First-principles data

Q: What does r²SCAN give for N2TaW (P-6m2) (-3.6% biaxial strain in the (0001) plane)?
A: The average volume per atom is 10.0 A^3/atom.

Q: What does r²SCAN give for AsMgP (Pna21)?
A: The calculated minimum direct band gap is 1.707 eV.

Q: What does r2SCAN+SOC give for GaRu (Immm)?
A: The calculated VBM–CBM gap is 0.00 eV.

Task: estimate the GGA-PBEsol result for Lu3AlO6 (Cmc21) (+1.2% biaxial strain in the (100) plane).
Answer: average volume per atom 12.4 A^3/atom